Simulation summary

cubic Sc2O3 [Ia-3], Al on Sc's site, on the Sc site with 6 O neighbours at a mean 2.12 Å, net spin 1 μB at charge +1 and 0 μB at charge 0, in a metastable form at charge 0 | HSE (remark: such energies were too low in their lab check) | vertical emission energy if radiative (electron capture at charge +1) 3.58 eV | vertical photoionization energy (hole release from charge +1) 2.12 eV
hydrogen-free a-SiOC containing 9 at.% carbon (Si₄₂C₁₀O₆₄ cell), reaction Si-O + H2S → Si-SH + H-O of one molecule with one Si-O bond, attack at the Si of one SiO3C1 unit, 1.67 Å bond taken as typical, leaving O shared by 2 Si with a bridging angle of 131° | r2SCAN+rVV10 (remark: this method missed its lab check on reaction energies; the glass is a bond-switching model) | reaction energy (from the free gas and the empty glass, negative if favourable) 1.26 eV
amorphous In-Ga-Zn-O (In:Ga:Zn = 3:1:2), In atom (bonded to 6 O; to 5 O without the defect; 3.88 Å from the defect) at an O vacancy (charge 0; the missing O was bonded to 4 In; nearest metals In at 2.0 Å, In at 2.1 Å, In at 2.2 Å, In at 2.6 Å and Ga at 3.5 Å) | HSE06 on r2SCAN geometries (remark: such values missed their lab check, which had only other elements; a learned potential made the glass; includes a lasting rearrangement of the glass) | quadrupole coupling C_Q of ¹¹⁵In -191 MHz
reaction Ti(CH3CH(CH3)O)(CH3C(CH3)O)* → Ti(CH3CH(CH3)O)* + CH3C(CH3)O* on Si/Ti-terminated Ti5Si3(0001) | RPBE//rev-vdW-DF2 (remark: the program warned about an electronic state; the saddle has no imaginary mode on a rigid slab) | activation barrier from the adsorbed reactant 0.52 eV
α-cristobalite SiO2(101) with 4.9 single silanols per nm², band of the O-H stretch of weakly hydrogen-bonded OH bonded to Si (the lower in wavenumber of 2 such; one mode per cell) at the reacting site before the step O-H* + Ru(EtCp)(dmpd) → O-Ru(EtCp)* + Hdmpd (dmpd = 2,4-dimethylpentadienyl), 1.6 nm² cell | GGA-PBEsol (remark: not checked against measurements; rough, from few k-points) | infrared intensity (per cell, summed over both in-plane directions) 540 km/mol
hydrogen-passivated silicon (001) 2×1 surface at +3.0% strain parallel to the surface, neutral S atom on Si's site, 2.51 nm² supercell | RPBE//r2SCAN+rVV10 (remark: r2SCAN+rVV10 missed its lab check; may include the trapping of the dopant's carrier) | segregation energy from the ninth atomic layer to the top atomic layer (negative if favourable) 0.35 eV | segregation energy from the ninth atomic layer to the third atomic layer (under a dimer row) (negative if favourable) -0.19 eV | segregation energy from the ninth atomic layer to the fourth atomic layer (under a dimer row) (negative if favourable) 0.04 eV | segregation energy from the ninth atomic layer to the top atomic layer, with that site's H gone to the gas as ½ H2 (negative if favourable) -1.24 eV
the reaction CH3C(O)2CHC(CH3)O* → acac* + O* on Ir(100), acac: acetylacetonate | harmonic transition-state theory on RPBE//rev-vdW-DF2 | log10 of the forward rate constant in s⁻¹ (200 °C) 12.5 | log10 of the forward rate constant in s⁻¹ (300 °C) 12.7 | log10 of the forward rate constant in s⁻¹ (400 °C) 12.8 | log10 of the backward rate constant in s⁻¹ (300 °C, per site at unit coverages) 6.7
a free-standing (001) film of 6 cation layers cut from monoclinic (P21/c) ZrO2, 2×1 cell, bare, doped with 1 Y for Zr and 1 interstitial H per 54 Å² cell, dopants in the middle layers | PBEsol on r2SCAN+rVV10 geometries (remark: not checked against measurements) | solution energy (taking up bixbyite Y2O3 and H2O and giving off monoclinic ZrO2) -0.022 eV per Y | magnitude of the change on doping in the vacuum-level step 0.03 eV